r2SCAN+rVV10 predicts that amorphous 57ZrO2·43MgO (remark: a learned potential made the glass) has a constant-volume specific heat (harmonic approximation, 100 K) of 0.198 J/(g K), a constant-volume specific heat (harmonic approximation, 150 K) of 0.325 J/(g K), a constant-volume specific heat (harmonic approximation, 200 K) of 0.425 J/(g K), a constant-volume specific heat (harmonic approximation, 250 K) of 0.499 J/(g K), a constant-volume specific heat (harmonic approximation, 300 K) of 0.552 J/(g K) and a constant-volume specific heat (harmonic approximation, 400 K) of 0.618 J/(g K).

DFT-HSE06 gives an oxygen interstitial in amorphous Ga40O60 (mean over sites) (remark: this method missed its lab check; a learned potential made the glass) an ε_vert(+1→0) − E_VBM of 3.52 eV, an unrelaxed charge transition level, energy below E_CBM, +1 → 0 in the +1 geometry of 0.23 eV, an ε_vert(-2→-1) − E_VBM of 0.44 eV and an unrelaxed charge transition level, energy below E_CBM, -2 → -1 in the -2 geometry of 3.31 eV.

r2SCAN+rVV10 gives amorphous Zn54In46 oxide (remark: a learned potential made the glass; this method failed its lab check; its conductivities tend to be low) a harmonic (Allen-Feldman) thermal conductivity at 600 K of 0.863 W/m·K.

r2SCAN+rVV10 gives amorphous 34.2B2O3·34.9MgO·17.4SiO2·13.4CaO (remark: a learned potential made the glass; this method failed its lab check; its conductivities tend to be low) a harmonic (Allen-Feldman) thermal conductivity at 600 K of 0.993 W/m·K.

r2SCAN+rVV10 predicts that amorphous 66.7GeO2·33.3Ta2O5 (remark: a learned potential made the glass; this method failed its lab check; its conductivities tend to be low) has a harmonic Allen-Feldman heat conductivity at 300 K of 0.610 W/m·K and an α(300 K) of 0.293 mm²/s.

DFT-r2SCAN predicts that amorphous Co80P12W8 (remark: a learned potential made the glass; some cells are partly ordered) has a constant-volume specific heat (harmonic approximation, 500 K) of 0.368 J/(g K) and a constant-volume specific heat (harmonic approximation, 600 K) of 0.372 J/(g K).

r2SCAN with HSE06's shift gives amorphous Si65N16H19 (mass density 2.004 g cm⁻³) (remark: a learned potential made the glass; this method failed a lab check: refractive index) a n at 633 nm of 3.331.

r2SCAN+rVV10 predicts that amorphous As47Ge22Se31 (remark: a learned potential made the glass; this method failed its lab check; its conductivities tend to be low) has a harmonic Allen-Feldman heat conductivity at 300 K of 0.169 W/m·K and an α(300 K) of 0.116 mm²/s.

r2SCAN+rVV10 gives amorphous Si0.78Ca0.22O0.396N0.923 (remark: a learned potential made the glass) a dens. of 2.892 g cm⁻³, an elastic modulus (E) of 157.622 GPa, a cation coordination number (mean) of 4.496, an average bond length of 1.955 Å and an E_form of -1.732 eV atom⁻¹.

r2SCAN+rVV10 predicts that amorphous Sb54Se46 (remark: a learned potential made the glass; this method failed its lab check; its conductivities tend to be low) has a harmonic (Allen-Feldman) thermal conductivity at 100 K of 0.174 W/m·K, a harmonic (Allen-Feldman) thermal conductivity at 150 K of 0.184 W/m·K, a harmonic (Allen-Feldman) thermal conductivity at 200 K of 0.188 W/m·K, a harmonic (Allen-Feldman) thermal conductivity at 250 K of 0.190 W/m·K, a harmonic (Allen-Feldman) thermal conductivity at 400 K of 0.193 W/m·K and a harmonic (Allen-Feldman) thermal conductivity at 500 K of 0.193 W/m·K.

DFT-HSE06 gives interstitial H in amorphous MgAl2O4 (mean over sites) (remark: this method failed its lab check; a learned potential made the glass) a U_eff = E(q+1) + E(q−1) − 2E(q) at q = 0 of -3.08 eV.

r2SCAN+rVV10 gives amorphous Si0.87Mg0.13O0.267N1.069 (remark: a learned potential made the glass) a constant-volume specific heat (harmonic approximation, 100 K) of 0.185 J/(g K), a constant-volume specific heat (harmonic approximation, 150 K) of 0.341 J/(g K), a constant-volume specific heat (harmonic approximation, 200 K) of 0.483 J/(g K), a constant-volume specific heat (harmonic approximation, 250 K) of 0.607 J/(g K), a constant-volume specific heat (harmonic approximation, 300 K) of 0.711 J/(g K) and a constant-volume specific heat (harmonic approximation, 400 K) of 0.867 J/(g K).

DFT-HSE06 predicts that a silicon-on-oxygen substitution in amorphous In40O60 (mean over sites) (remark: this method missed its lab check; a learned potential made the glass; only 1 of 5 sites gave a value) has an ε_vert(-2→-1) − E_VBM of 1.57 eV and an unrelaxed charge transition level, energy below E_CBM, -2 → -1 in the -2 geometry of 0.63 eV.

r2SCAN+rVV10 gives amorphous Ge31Te48Se21 (remark: a learned potential made the glass) a mass density ρm of 5.01 g cm⁻³.

DFT-r2SCAN predicts that amorphous 77.1SiO2·10.4GeO2·4.2Al2O3·8.3ZnO (remark: a learned potential made the glass) has a total dielectric constant (electronic + ionic) of 4.501.

r2SCAN+rVV10 predicts that amorphous 68.1In2O3·18.5SnO2·13.4ZnO (remark: a learned potential made the glass) has a mass density ρm of 6.78 g cm⁻³.